First-principles data

r2SCAN with HSE06 band edges run on hexagonal BaAl2O4 (P63), O vacancy (VO), site 6c at 0.18 0.68 0.74 (remark: further charges may be stable) finished: unpaired electron count at charge +2 = 0.00, unpaired electron count at charge +1 = 1, unpaired electron count at charge 0 = 0.00
r2SCAN+rVV10 run on monoclinic Ca1 Pa1 Se4 Tl2 (P2/m) finished: formation energy = -1.38 eV/atom